(2×1)-reconstructed Si0.5Ge0.5(100) surface with one H bonded to each dimer atom and 4.9 HF per nm² added afterward, recoil ejection of F from the surface, fluorine at the very top of the slab, attached through 1 F–Si bond, recoiling perpendicularly outward, 0 K, 1.22 nm² cell by r2SCAN molecular dynamics (remark: not checked against measurements; from the kinematics of one elastic head-on hit from behind, so not a sputtering threshold) -> incident He ion energy E_i at which T_max reaches the recoil threshold 13.4 eV, incident Ne ion energy E_i at which T_max reaches the recoil threshold 7.72 eV, incident Ar ion energy E_i at which T_max reaches the recoil threshold 8.83 eV, incident Kr ion energy E_i at which T_max reaches the recoil threshold 12.8 eV, incident Xe ion energy E_i at which T_max reaches the recoil threshold 17.5 eV, threshold electron energy for knock-on ejection 62.9 keV
H-covered Si(111) (one H on each first-layer Si) after incorporating 0.9 HF units per nm² of surface, recoil ejection of F from the surface, fluorine at the very top of the slab, attached through 1 F–Si bond, recoiling perpendicularly outward, 0 K, 1.15 nm² cell by r2SCAN molecular dynamics (remark: this method missed its lab check on differences between elements' cohesive energies; from the kinematics of one elastic head-on hit from behind, so not a sputtering threshold) -> incident He ion energy E_i at which T_max reaches the recoil threshold 11.4 eV, incident Ne ion energy E_i at which T_max reaches the recoil threshold 6.54 eV, incident Ar ion energy E_i at which T_max reaches the recoil threshold 7.48 eV, incident Kr ion energy E_i at which T_max reaches the recoil threshold 10.8 eV, incident Xe ion energy E_i at which T_max reaches the recoil threshold 14.8 eV, threshold electron energy for knock-on ejection 53.8 keV
clean AlN(10-10) surface, recoil ejection of N from the surface, N bonded to 4 Al atoms of the slab and 0.84 Å lower than the highest atom, initial velocity along the outward normal, 0.93 nm² supercell, T = 0 K by r2SCAN molecular dynamics (remark: not checked against measurements; from the kinematics of one elastic head-on hit from behind, so not a sputtering threshold) -> incident He ion energy E_i at which T_max reaches the recoil threshold 17.6 eV, incident Ne ion energy E_i at which T_max reaches the recoil threshold 12.6 eV, incident Ar ion energy E_i at which T_max reaches the recoil threshold 15.8 eV, incident Kr ion energy E_i at which T_max reaches the recoil threshold 24.8 eV, incident Xe ion energy E_i at which T_max reaches the recoil threshold 35.0 eV, threshold electron energy for knock-on ejection 72.6 keV
hydroxylated monoclinic HfO2(-111), with 2.3 terminal OH and 2.3 bridging OH per nm², then modified (OH replaced by Cl: 0.8 per nm²), recoil ejection of Cl from the surface, PKA: outermost Cl with 3 Cl–Hf bonds to the surface, direction: outward normal, cell: 1.31 nm², temperature: 0 K by r2SCAN molecular dynamics (remark: not checked against measurements; the fragment may still share charge with the slab where its flight was stopped; from the kinematics of one elastic head-on hit from behind, so not a sputtering threshold) -> incident He ion energy E_i at which T_max reaches the recoil threshold 16.7 eV, incident Ne ion energy E_i at which T_max reaches the recoil threshold 6.60 eV, incident Ar ion energy E_i at which T_max reaches the recoil threshold 6.13 eV, incident Kr ion energy E_i at which T_max reaches the recoil threshold 7.30 eV, incident Xe ion energy E_i at which T_max reaches the recoil threshold 9.12 eV, threshold electron energy for knock-on ejection 90.6 keV
pristine TiN(100) after an uptake of 5.6 F atoms nm⁻², recoil ejection of F from the surface, fluorine at the very top of the slab, attached through 1 F–Ti bond, recoiling perpendicularly outward, 0 K, 0.71 nm² cell by r2SCAN molecular dynamics (remark: not checked against measurements; the fragment may still share charge with the slab where its flight was stopped; from the kinematics of one elastic head-on hit from behind, so not a sputtering threshold) -> incident He ion energy E_i at which T_max reaches the recoil threshold 11.0 eV, incident Ne ion energy E_i at which T_max reaches the recoil threshold 6.35 eV, incident Ar ion energy E_i at which T_max reaches the recoil threshold 7.26 eV, incident Kr ion energy E_i at which T_max reaches the recoil threshold 10.5 eV, incident Xe ion energy E_i at which T_max reaches the recoil threshold 14.4 eV, threshold electron energy for knock-on ejection 52.3 keV
monolayer of WS2, recoil ejection of S from the surface, kick along the outward normal to the S atom, which has 3 S-W bonds to the surface and is outermost, 1.39 nm² cell at 0 K by r2SCAN molecular dynamics (remark: not checked against measurements; from the kinematics of one elastic head-on hit from behind, so not a sputtering threshold) -> incident He ion energy E_i at which T_max reaches the recoil threshold 16.3 eV, incident Ne ion energy E_i at which T_max reaches the recoil threshold 6.80 eV, incident Ar ion energy E_i at which T_max reaches the recoil threshold 6.52 eV, incident Kr ion energy E_i at which T_max reaches the recoil threshold 8.05 eV, incident Xe ion energy E_i at which T_max reaches the recoil threshold 10.2 eV, threshold electron energy for knock-on ejection 86.8 keV
α-cristobalite SiO2(101) with 4.9 Cl per nm², recoil ejection of O from the surface, kick along the outward normal to the O atom, which has 2 O-Si bonds to the surface and lies 1.87 Å below the highest atom, 1.63 nm² cell at 0 K by r2SCAN molecular dynamics (remark: not checked against measurements; from the kinematics of one elastic head-on hit from behind, so not a sputtering threshold) -> incident He ion energy E_i at which T_max reaches the recoil threshold 17.2 eV, incident Ne ion energy E_i at which T_max reaches the recoil threshold 11.1 eV, incident Ar ion energy E_i at which T_max reaches the recoil threshold 13.4 eV, incident Kr ion energy E_i at which T_max reaches the recoil threshold 20.4 eV, incident Xe ion energy E_i at which T_max reaches the recoil threshold 28.4 eV, threshold electron energy for knock-on ejection 74.6 keV
OH/NH-terminated β-Si3N4(0001) (6.0 and 6.0 nm⁻², respectively), recoil ejection of H from the surface, H atom 0.07 Å below the topmost atom, with 1 H-O bond to the surface, recoil along the outward surface normal, 1.50 nm² cell, 0 K by r2SCAN molecular dynamics (remark: not checked against measurements; from the kinematics of one elastic head-on hit from behind, so not a sputtering threshold) -> incident He ion energy E_i at which T_max reaches the recoil threshold 11.4 eV, incident Ne ion energy E_i at which T_max reaches the recoil threshold 40.4 eV, incident Ar ion energy E_i at which T_max reaches the recoil threshold 76.2 eV, incident Kr ion energy E_i at which T_max reaches the recoil threshold 156 eV, incident Xe ion energy E_i at which T_max reaches the recoil threshold 242 eV, threshold electron energy for knock-on ejection 3.35 keV